Calculated properties

RuCl4(ads) → RuCl3(ads) + Cl(ads) on Ru(0001) at a C2H5 precoverage of 4.9 nm⁻² (A = 1.02 nm²) was studied in rev-vdW-DF2 (remark: this method missed its lab check on clean surfaces' barriers; the layer has a lower arrangement that the search missed; the barrier may be too high, as the path starts above the reactants' lowest state; the layer rearranges into a higher form than its reference, and a lower one may exist; the search may have missed a lower arrangement of the layer), where its energy of the transition state less that on the clean surface, both relative to the gas equals 2.55 eV.